First-principles data

crystal	space group	system	method	remark	result	experiment
BeAg2SnS4	I-4	(100) surface, 14.1 Å film	LDA	-	ionization energy 5.5 eV	-
NaPb4B3N6	Im-3m	-	r²SCAN	-	volume 15 Å³ per atom	-
kyanite (Al2SiO5)	-	point defect Au_Al (site 4 of 4), on 1 of 8 sublattice sites	N12	-	computed widest gap near the Fermi level 2.976 eV; computed gap between filled and empty levels 0.162 eV	undoped Al2SiO5 (kyanite, P-1): band gap = 9.4 eV (300 K, normal-incidence specular reflectance)
Mo2VTaO11	No. 160	ultrathin sheet, layer count 1	rev-vdW-DF2	doubtful	ionization energy 8.9 eV	-
Bi2Se3O10	No. 15	point defect Te_Se (4-fold site), on 1 of 6 sublattice sites	mBEEF	doubtful: it includes the strain energy of another functional's geometry	substitution energy -0.2 eV	-
(001)-oriented AuZr2C surface	No. 63	4.7 Å slab	r²SCAN	-	mean distance to the nearest neighbour 2.413 Å; distance between the film's outermost nuclei 2.793 Å; shortest distance between two atoms 2.265 Å	-
InAl7Cu2Ag4	No. 8	middle dopant–dopant configuration	r²SCAN	-	shortest distance between the two In atoms 4.135 Å	-
Sn4GeSi9	No. 8	point defect V_Sn^{×} (site 1 of 4), relative to the pure elements, supercell of 42 atoms	HSE	doubtful: it includes the strain energy of another functional's geometry	formation energy -0.2 eV	-
(001)-oriented VZrGe surface	No. 139	7.2 Å slab	GGA-PBEsol	-	surface energy 1.9 J/m²	-
(100)-oriented Cd3BeTe4 surface	No. 121	15.7 Å slab	GGA-PBEsol	-	computed smallest direct gap 0.748 eV	-
V2GeO6	No. 12	-	GGA-PBEsol	-	longitudinal speed of sound in a polycrystal 6.521 km/s; transverse speed of sound in a polycrystal 3.346 km/s; elastic Debye temperature 516.0 K	-
Al3Pd4Ti	No. 166	point defect Al_Ti^{×}, relative to the pure elements, supercell of 32 atoms	GGA-PBEsol	-	formation energy -0.5 eV	-
Pd3La2MgAs4	No. 115	point defect V_Pd^{×} (4-fold site), 40-atom supercell	GGA-PBEsol	-	density of states within about 0.4 eV of the Fermi level 0.354 states/eV per atom	-
luzonite Cu3AsS4	-	point defect Zn_As, on 1 of 5 sublattice sites	HSE	-	substitution energy 0.7 eV	-
H2Cd2O3	-	point defect V_H^{×} in a sheet, 28-atom supercell	HSE	doubtful	electron affinity 3.8 eV	-
Cu2Y2O5	No. 12	-	OFR2	-	computed band gap 0.0 eV	-
(001)-oriented foordite tin niobate surface	-	8.3 Å slab	HSE	-	mean distance to the nearest neighbour 1.865 Å; distance between the film's outermost nuclei 7.847 Å; shortest distance between two atoms 1.696 Å	-
RuY3Mg7	No. 194	point defect La_Y, on 1 of 12 sublattice sites	HSE	-	density of states within about 0.4 eV of the Fermi level 0.529 states/eV per atom	-
Zr7Hf2	No. 189	point defect Nb_Zr (11-fold site), on 1 of 21 sublattice sites	optPBE-vdW	-	density of states within about 0.4 eV of the Fermi level 1.218 states/eV per atom	-
Hg3CdMgTe5	No. 8	point defect P_Te (next to 3 Cd and 1 Hg), on 1 of 15 sublattice sites	mBEEF	doubtful: it includes the strain energy of another functional's geometry	substitution energy 1.5 eV	-
(110)-oriented Al3Ru2Mg surface	No. 123	8.7 Å slab	SG4	-	work function 4.4 eV	-
(010)-oriented ordered Rb0.5K0.5C surface	No. 62	8.6 Å slab	GGA-PBEsol	-	ionization energy 3.5 eV	-
ZnAs2F12	P-1	Br substituting for F (site 6 of 6), 1 in 36	SevenNet-l3i5+D3(BJ) (machine-learned potential)	-	substitution energy 2.3 eV	-
CaInBr3	-	(010) film, about 14 Å thick, with Tl for the outermost In	LDA	-	ionization energy 5.6 eV	-
tetragonal zircon bismuth vanadium tetraoxide	-	point defect Co_V, on 1 of 6 sublattice sites	r²SCAN	-	lattice constant a 7.268 Å; lattice constant c 6.456 Å; mean distance from the doped site to its 4 nearest neighbours 1.746 Å; change in volume per atom -0.732 %	-
wurtzite zinc telluride	No. 186	point defect Fe_Zn, on 1 of 18 sublattice sites	HSE	-	computed gap between filled and empty levels 1.378 eV; net spin moment of the cell 4 μB; largest spin moment on one atom 3.526 μB	-
Pt3Se4Te2	-	point defect V_Te^{×} (site 2 of 2) in a sheet, relative to the pure elements, supercell of 27 atoms	PET-OMat-S (machine-learned potential)	-	formation energy 1.8 eV	-
MgAg2GeS4	I-4	(100) surface, 8.5 Å film	GGA-PBEsol	-	computed band gap 1.3 eV	-
WFe4Zn	F-43m	Au substituting for Fe, 1 in 16	GGA-PBEsol	-	substitution energy 1.6 eV	-
Zn2Pd4Ca	No. 139	-	PET-OMAD-S (machine-learned potential)	-	shear modulus (Hill average) 25.26 GPa; Young's modulus (Hill average) 70.93 GPa; elastic constant C11 145.7 GPa; elastic constant C12 133.5 GPa; elastic constant C13 85.92 GPa; elastic constant C33 204.2 GPa	-
(11-20)-oriented IrLiCs2Br6 surface	No. 164	14.9 Å slab	r²SCAN	-	computed smallest direct gap 1.786 eV	-
ZnMn3C2	No. 194	point defect C_Zn^{×}, 48-atom supercell	GGA-PBEsol	-	density of states within about 0.4 eV of the Fermi level 0.595 states/eV per atom; spin polarisation near the Fermi level -14.87 %; net spin moment of the cell 41.1 μB; largest spin moment on one atom 1.948 μB	-